First-principles data

crystal, space group, case, functional, remark, result, measured
FeSn2, I4/mcm, -, GGA-PBEsol, not the ground state, DOS within ~0.4 eV of EF 0.622 states/eV per atom; spin polarisation near the Fermi level -32.73 %; highest spin moment of any atom 1.598 μB, "ordered moment 1.6 μB (tetragonal, for Fe, neutron diffraction)"
Tl5BiSe4, C2/m, "(010) surface, 8.6 Å film", GGA-PBEsol, -, VBM depth below vacuum 4.7 eV, -
ZnN6, C2, -, optB86b-vdW, doubtful: it includes the strain energy of another functional's geometry, ΔHf 0.3 eV atom⁻¹, ZnN6 (phase not stated): formation enthalpy 52 kcal/mol (298.15 K)
Ge4Si5C3, P3m1, "antimony on the germanium site (Sb_{Ge}) (site 1 of 4), 1 of 12 replaced", r²SCAN, -, "length of lattice vector a 3.561 angstrom; unit-cell parameter c 17.89 angstrom; ⟨dNN⟩ (dopant site, 3-fold coordination) 2.534 angstrom; relative change in mean atomic volume 2.910 %", -
Cr2MoVN4(11-20) surface, P-6m2, film 5.5 angstroms in thickness, r²SCAN, -, work function Φ 4.2 eV, -
ScNbO4(110) surface, C2/m, film 7.4 angstroms in thickness, WC, -, electron affinity (EA) 3.6 eV, -
SrCaAg(110) surface, C2/m, film 8.1 angstroms in thickness, HISS, -, DOS within ~0.2 eV of EF 0.622 states/eV per atom, -
ZrTaSe2Te2, P-3m1, "neutral tantalum antisite on the tellurium site (Ta_{Te}), 24 atoms per supercell, pure elements as reference", r2SCAN-L, doubtful: it includes the strain energy of another functional's geometry, energy of formation 2.9 eV, -
La2CrFeB8, Amm2, -, TM, -, DOS within ~0.4 eV of EF 0.234 states/eV per atom; spin polarisation near the Fermi level 32.66 %; highest spin moment of any atom 1.706 μB, -
YSeF(11-20) surface, P6_3/mmc, film 9.9 angstroms in thickness, vdW-DF2, -, theoretical electronic band gap 2.3 eV, -
Cd3Zn2Se2Te3, Imm2, -, PET-OMat-S (machine-learned potential), -, bulk modulus B0 41 GPa, -
WPt6Cu5, Cmmm, -, GGA-PBEsol, -, ΔHf -0.2 eV atom⁻¹, -
Y3Ag3Si2Ge, P-62m, -, GGA-PBEsol, -, DOS within ~0.2 eV of EF 0.166 states/eV per atom, -
Zn2SSe, Cm, "neutral selenium vacancy (V_{Se}) (site 1 of 4), calculated in a cell of 32 atoms", HSE, -, theoretical widest DOS gap near the Fermi level EF 2.312 eV; theoretical HOMO-LUMO energy gap ΔEHL 2.312 eV, -
Cs2K2HgSb2, R-3m, "(11-20) surface, 12.2 Å film", r²SCAN, -, γ_surf 0.2 J m-2, -
Fe3Pt(100) surface, I4/mmm, film 5.5 angstroms in thickness, GGA-PBEsol, -, theoretical electronic band gap 0.0 eV, -